Simulation summary

compound & system & method & remark & result \\
\hline
amorphous HfO2 with 6.7 OH per nm² & reaction MoO2Cl2 → MoO2Cl* + Cl* at a full inhibitor layer of bis(dimethylamino)dimethylsilane (bound by SiMe2(NMe2)2 + H* → SiC4H12N* + C2H7N; 1.7 per nm²), 1.19 nm² cell, gas at 10 Pa & transition-state theory on r2SCAN+rVV10 & not checked against measurements; from a constrained structure, not a true saddle; in the adsorbed product the ligand only bridges to the surface; no saddle was found; one patch of a glass that a learned potential made; the product can fall back, so it assumes a further step that takes 1 s; with estimated vibrations & log10 of the net rate per site in s⁻¹ at 250 °C, ignoring competing reactions -1.2; log10 of the net rate per site in s⁻¹ at 400 °C, ignoring competing reactions -2.5; log10 of the net rate per site in s⁻¹ at 550 °C, ignoring competing reactions -4.5 \\
bare W(110) slab & (cyclopentadienyl)tris(dimethylamido)hafnium adsorbed on a full inhibitor layer of benzenethiol (bound by PhSH → C6H5S* + ½ H2; 2.0 per nm²), less one molecule per cell,, in-plane cell area 1.48 nm² & r2SCAN+rVV10 & not checked against measurements & E$_{ads}$ of the molecule (negative = bound) -2.40 eV \\
amorphous Si3N4 with 4.3 NH2 and 4.3 NH per nm², carrying the product of N-H* + Ru(EtCp)(NC4H4) → N-Ru(EtCp)* + pyrrole & reaction Ru(EtCp)* + H2 → RuH(EtCp)* + H* (with that H on an atom that held the fragment), 1.16 nm² supercell, gas pressure 10 Pa & transition-state theory on optB88-vdW//r2SCAN+rVV10 & not checked against measurements; a higher saddle may lie on the way; a lower path may exist; its edge-sharing tetrahedra may be unusually reactive; one patch of a glass that a learned potential made; the precursor's own reaction is doubtful; the product can fall back, so it assumes a further step that takes 1 s; the slab has a lower form & log10 of the net rate per site in s⁻¹ at 150 °C, ignoring competing reactions -11.4; log10 of the net rate per site in s⁻¹ at 250 °C, ignoring competing reactions -11.3; log10 of the net rate per site in s⁻¹ at 350 °C, ignoring competing reactions -11.2; log10 of the net rate per site in s⁻¹ at 450 °C, ignoring competing reactions -11.2 \\
bare Cu(111) slab & reaction [C7H8N]* + HfCl4 → Cl* + [C7H8N]HfCl3 at a full inhibitor layer of p-toluidine (bound by toluidine → C7H8N* + ½ H2; 4.0 per nm²), in-plane cell area 1.48 nm² & r2SCAN+rVV10 & - & r‡(Hf–N) for the reacting atoms 2.93 Å; r‡(Hf–Cl) for the reacting atoms 2.50 Å; r‡(Cl–Cu) for the reacting atoms 3.38 Å; r‡(N–Cu) for the reacting atoms 2.08 Å \\
methylated a-SiO$_{2}$ slab modeling SiOCH, bearing 2.8 Si-CH$_{3}$ groups and 1.4 OH groups per nm² & reaction Ru(tmm)(CO)3 → Ru(tmm)(CO)2* + CO (Ru(tmm)(CO)3 = tricarbonyl(trimethylenemethane)ruthenium) at a full inhibitor layer of (3-aminopropyl)triethoxysilane (bound by APTES + H* → SiC7H18NO2* + C2H6O; 0.7 per nm²), 1.45 nm² supercell, gas pressure 10 Pa & transition-state theory on HSE06-D3(BJ)//r2SCAN+rVV10 & not checked against measurements; one patch of a glass that a learned potential made; the slab may have a lower form; with estimated vibrations & log10 of the net rate per site in s⁻¹ at 150 °C, ignoring competing reactions -16.1; log10 of the net rate per site in s⁻¹ at 250 °C, ignoring competing reactions -13.1; log10 of the net rate per site in s⁻¹ at 350 °C, ignoring competing reactions -11.1 \\
bare Ru(0001) slab & reaction [C4H10O3Si]* + Ru(tmm)(CO)3 → [C4H10O3Si]Ru(tmm)(CO)2* + CO (Ru(tmm)(CO)3 = tricarbonyl(trimethylenemethane)ruthenium) at a full inhibitor layer of butyltrihydroxysilane (bound by Si(nBu)(OH)3 → SiC4H11O3* + ½ H2; 5.1 per nm²), less one molecule per cell,, 1.57 nm² supercell, gas pressure 10 Pa & transition-state theory on rev-vdW-DF2//r2SCAN+rVV10 & not checked against measurements; the reference layer relaxed to a lower form; with estimated vibrations & log10 of the rate constant from the adsorbed state in s⁻¹ at 250 °C -10.6 \\
clean TiN (100) facet & Mo(CO)6 adsorbed on a full inhibitor layer of butanoic acid (bound by nPrCOOH → C4H7O2* + ½ H2; 5.6 per nm²), in-plane cell area 1.78 nm² & r2SCAN+rVV10 & not checked against measurements & E$_{ads}$ of the molecule (negative = bound) -0.48 eV \\
bare Mo(110) & bis(cyclopentadienyl)cobalt adsorbed, 1.12 nm² cell & transition-state theory on rev-vdW-DF2//r2SCAN+rVV10 & this method missed its lab check on desorption; crowded by its periodic images; the adsorbed molecule has a nearly broken bond & activation energy of non-dissociative desorption at 250 °C (Arrhenius) 4.42 eV; log10 of the molecular desorption rate constant in s⁻¹ at 150 °C -32.5; log10 of the molecular desorption rate constant in s⁻¹ at 250 °C -22.4; log10 of the molecular desorption rate constant in s⁻¹ at 350 °C -15.6; log10 of the molecular desorption rate constant in s⁻¹ at 450 °C -10.7 \\